DFT results

r2SCAN meta-GGA gives the (221) surface of Pr2MgSi2 [P4/mbm] a specific surface energy of 1.2 J/m^2.
r²SCAN+rVV10 predicts that the (0001) surface of Sr2Mg17 [R-3m] has a specific surface energy of 0.8 J/m^2.
DFT (PBEsol) predicts that the V₂IrB₂(110) surface [#58] has a specific surface energy of 3.4 J/m^2.
r2SCAN meta-GGA gives the BaMg₆O(AsO₄)₄(112̄0) surface [#166] a specific surface energy of 0.5 J/m^2.
r2SCAN meta-GGA gives the (111) surface of W2Mo [Fmmm] a specific surface energy of 3.6 J/m^2.
r2SCAN meta-GGA predicts that the Zn₂Mn₂Nb₂O₉(011̄4) surface [#165] has a specific surface energy of 1.0 J/m^2.
r2SCAN meta-GGA predicts that the (100) surface of Cu2ZrTe3 [C2/m] has a specific surface energy of 0.2 J/m^2.
r²SCAN+rVV10 predicts that the ZnGa₂GeN₄(120) surface [#31] has a specific surface energy of 2.1 J/m^2.
r2SCAN meta-GGA predicts that the (221) surface of CaPd4Sb2 [P42/mnm] has a specific surface energy of 0.9 J/m^2.
r2SCAN meta-GGA predicts that the ordered ZnSnAs₀.₅P₁.₅(101̄) surface [#5] has a specific surface energy of 0.9 J/m^2.
r2SCAN meta-GGA gives the (010) surface of YPd2In2 [P21/m] a specific surface energy of 1.1 J/m^2.
r2SCAN meta-GGA predicts that the (010) facet of anilite (Cu₇S₄) has a specific surface energy of 0.4 J/m^2.
r2SCAN meta-GGA predicts that the ordered BeSn₀.₈₇₅Ge₀.₁₂₅As₁.₅P₀.₅(110) surface [#1] (remark: perhaps lowered by a distortion) has a specific surface energy of 0.9 J/m^2.
r2SCAN meta-GGA predicts that the (110) surface of Tc3Fe13 [Amm2] has a specific surface energy of 2.7 J/m^2.
r2SCAN meta-GGA gives the NaSrFe₄As₄(010) surface [#65] a specific surface energy of 0.6 J/m^2.
r2SCAN meta-GGA predicts that the Lu₁₇Al₆VO₃₆(101) surface [#1] (remark: may be polar) has a specific surface energy of 1.8 J/m^2.